La2MgP2(100) surface (P4/mbm) (film thickness 11.5 Å) was studied in r2SCAN+SOC (remark: doubtful: it includes the strain energy of another functional's geometry), where its surface energy per unit area equals 1.54 J m⁻².
Within DFT (PBEsol), the point defect Sc_Sr in Ga4SrY (I-4m2) (substitution level 1/5) is found to have a N(E) within ~0.4 eV of E_F of 0.506 states/eV per atom.